We ran r²SCAN on HfNb₂C₂ [R-3m, No. 166] and found that its lowest plasma frequency of any direction is 3.54 eV, its highest plasma frequency of any direction is 3.94 eV, its plasma frequency along a is 3.94 eV, its plasma frequency along b is 3.94 eV, its plasma frequency along c is 3.54 eV and its root-mean-square Fermi velocity is 5.90 10⁵ m/s.

We ran r²SCAN on NbGe [P2₁3, No. 198] and found that its lowest plasma frequency of any direction is 3.96 eV, its highest plasma frequency of any direction is 3.96 eV, its plasma frequency along a is 3.96 eV, its plasma frequency along b is 3.96 eV, its plasma frequency along c is 3.96 eV and its root-mean-square Fermi velocity is 5.31 10⁵ m/s.

When Zr₃Ti₂Si₃ [P6₃/mcm, No. 193] is calculated with r²SCAN, the lowest plasma frequency of any direction is 2.02 eV, the highest plasma frequency of any direction is 2.38 eV, the plasma frequency along a is 2.38 eV, the plasma frequency along b is 2.38 eV, the plasma frequency along c is 2.02 eV and the root-mean-square Fermi velocity is 2.99 10⁵ m/s.

When anti-CdI2-type Ti2O [P-3m1] is calculated with r²SCAN, the lowest plasma frequency of any direction is 3.19 eV, the highest plasma frequency of any direction is 4.77 eV, the plasma frequency along a is 3.19 eV, the plasma frequency along b is 3.19 eV, the plasma frequency along c is 4.77 eV and the root-mean-square Fermi velocity is 4.65 10⁵ m/s.

We ran r²SCAN on ZrNi₂Al₅ [I4/mmm, No. 139] and found that its lowest plasma frequency of any direction is 2.87 eV, its highest plasma frequency of any direction is 4.74 eV, its plasma frequency along a is 4.74 eV, its plasma frequency along b is 4.74 eV, its plasma frequency along c is 2.87 eV and its root-mean-square Fermi velocity is 5.82 10⁵ m/s.